SiO2/Si0.5Ge0.5(001) strained to Si, Si dangling bond (backed by two Si and one Ge, a model of the Pb1 centre) near the interface, 1.0 Å into the Si0.5Ge0.5 from interface 1, total charge +1, reaction: Si-H + H in a bond of the channel → bare Si + H2 by r2SCAN meta-GGA (remark: one path at one site in one model; the reactants have a lower arrangement; the same calculation in HSE06 missed its lab check) -> energy of the initial state relative to the neutral dangling bond alone, H2 in the gas and a hole at the valence edge of Si0.5Ge0.5 0.59 eV